Computed values

Calculations on monoclinic Al8Cd2PtNi (space group P2/m, No. 10) (biaxially strained by +1.5% in the (001) plane) with GGA-PBEsol yield a DOS within ~0.4 eV of E_F of 0.314 states/eV per atom, an energy relative to the unstrained structure of 3.751 meV per atom and an average in-plane stress (σ_xx + σ_yy)/2 (tensile > 0) of 2.267 GPa. With r²SCAN, we obtain for fluorite-type CoSi2 (space group Fm-3m, No. 225) (biaxially strained by -2% in the (001) plane) a DOS within ~0.2 eV of E_F of 0.322 states/eV per atom, a mean Fermi speed of 7.790 10⁵ m/s, an energy relative to the unstrained structure of 7.378 meV per atom and an average in-plane stress (σ_xx + σ_yy)/2 (tensile > 0) of -4.748 GPa. Calculations on orthorhombic Ta2TiSi6 (space group C222, No. 21) (uniaxial ε_[010] = -3%, ε_⊥ = 0) with GGA-PBEsol yield a DOS within ~0.2 eV of E_F of 0.225 states/eV per atom, an energy relative to the unstrained structure of 16.60 meV per atom and a uniaxial stress (tension positive) of -12.91 GPa. Calculations on rhombohedral ZnCdSSe (space group R3m, No. 160) (biaxially strained by +1% in the (0001) plane) with Stillinger-Weber (force field) yield an energy relative to the unstrained structure of 2.052 meV per atom and an average in-plane stress (σ_xx + σ_yy)/2 (tensile > 0) of 1.378 GPa. With LDA, we obtain for trigonal ZrSSe (space group P3m1, No. 156) (remark: doubtful: the gap is so narrow that the bands may be inverted) a m_e* of 0.45 m_0. With WC, we obtain for rhombohedral AgOsS3 (space group R3c, No. 161) a V/N of 17.5 Å^3/atom. Calculations on orthorhombic SnHfS4 (space group Cmmm, No. 65) with r²SCAN yield a V/N of 22.8 Å^3/atom. Calculations on rhombohedral Cu3NaO2 (space group R-3m, No. 166) (cell parameters taken from InCu3O2) with GGA-PBEsol yield a nearest-neighbor distance averaged over all atoms of 1.943 angstrom. Calculations on orthorhombic HfGeSi2O8 (space group P222_1, No. 17) with GGA-PBE yield a V/N of 10.7 Å^3/atom. Calculations on an ultrathin sheet of Al2ZnS4 with PW91 yield a computed VBM–CBM gap of 0.00 eV. With GGA-PBE, we obtain for rhombohedral ZnMg4O5 (space group R-3m, No. 166) a computed VBM–CBM gap of 3.40 eV. Calculations on Pt2IrIn (space group P4/mmm) with MACE-MPA-0 (machine-learned potential) yield a formation energy from the elements of -0.18 eV per atom.